First-principles data

surface reaction N2H4(ads) → 2 NH2(ads) on Mo(110) with (CH3)3CN preadsorbed at a coverage of 1.7 nm⁻², cell cross-section 1.75 nm^2 by r²SCAN+rVV10//rev-vdW-DF2 (remark: the same calculation in rev-vdW-DF2 missed its lab check on clean surfaces' barriers; the clean surface's cell may differ in width) => energy of the transition state less that on the clean surface, both relative to the gas 0.04 eV
reaction AlH3(N(CH3)3)* → AlH2(N(CH3)3)* + H* on Al-terminated θ-CuAl2(001) precovered with 1.1 acac per nm², 1.83 nm² cell, acac: acetylacetonate by RPBE//rev-vdW-DF2 (remark: the clean surface's cell may differ in width) => energy of the transition state less that on the clean surface, both relative to the gas 0.20 eV
reaction Ru(dmbd)(CO)3* → Ru(CO)3* + dmbd* on Ru(0001) precovered with 7.5 H per nm², 1.59 nm² cell, dmbd: 2,3-dimethylbutadiene by r²SCAN+rVV10//rev-vdW-DF2 (remark: the same calculation in rev-vdW-DF2 missed its lab check on clean surfaces' barriers; the clean surface's value is doubtful; DFT didn't follow the whole path) => energy of the transition state less that on the clean surface, both relative to the gas 0.38 eV
reaction Rh(C2H4)2(Cp)* → Rh(cyclo[CCHCHCHCH])(C2H4)2* + H* on Rh(111) precovered with 5.7 NH per nm², cell cross-section 1.57 nm^2 by optB88-vdW//rev-vdW-DF2 (remark: the same calculation in rev-vdW-DF2 missed its lab check on clean surfaces' barriers; it binds differently on the clean surface) => energy of the transition state less that on the clean surface, both relative to the gas 0.73 eV
the reaction NO* → N* + O* on Ir(111) precovered with 9.7 O per nm², 1.03 nm² cell by rev-vdW-DF2 (remark: this method missed its lab check on clean surfaces' barriers; the barrier may be too high, as the path starts above the reactants' lowest state; the layer rearranges into a higher form than its reference, and a lower one may exist; the search may have missed a lower arrangement of the layer) => energy of the transition state less that on the clean surface, both relative to the gas 1.76 eV
dissociation of adsorbed (CH3)3CN into adsorbed CH3C(CH2)(CH3)N and H on N-covered, Si-terminated tetragonal MoSi2(112) (7.3 N nm⁻²), cell cross-section 1.24 nm^2 by RPBE//rev-vdW-DF2 (remark: the layer has a lower arrangement that the search missed; the surface itself rearranges; may include a further rebuilding of the surface) => energy of the transition state less that on the clean surface, both relative to the gas 0.11 eV
the reaction Al(CH3)3* → Al(CH3)2* + CH3* on Al/Ni-terminated NiAl(110) precovered with 1.2 iPr-amd per nm², 1.64 nm² cell, iPr-amd: N,N'-diisopropylacetamidinate by optB88-vdW//rev-vdW-DF2 (remark: the same calculation in rev-vdW-DF2 missed its lab check on clean surfaces' barriers; the saddle has no imaginary mode on a rigid slab; the clean surface's cell may differ in width) => energy of the transition state less that on the clean surface, both relative to the gas 0.43 eV